DFT results

When an O vacancy in the interfacial region of orthorhombic Hf0.5Zr0.5O2(100) on amorphous Al2O3 (3.4 Å into the amorphous Al2O3 from interface 1, at a site bonded to 3 Al) is calculated with r2SCAN meta-GGA (remark: one site in one model; a metastable level in HSE06; the same calculation in HSE06 missed its lab check), the transition level above valence band of orthorhombic Hf0.5Zr0.5O2 (+1/0) is 3.27 eV.